DFT results

| Compound | Space group | System | Method | Result |
|---|---|---|---|---|
| Pd$_{8}$InAl$_{2}$ | C2/m | - | HSE12 | DOS near E$_{F}$ (about ±0.4 eV) 0.257 states/eV per atom |
| La14InAl | P4/mmm | neutral In-on-La antisite (site 3 of 5), 32-atom cell, from the pure elements | r²SCAN | E$_{f}$ -0.54 eV |